Simulation summary

crystal, space group, theory, ΔH_mix relative to Ir2S3 (Pbcn) and Ir2Te3 (Pbcn) [meV/atom]
triclinic ordered Ir2Te2.25S0.75, "P1, no. 1", PBEsol, 107.1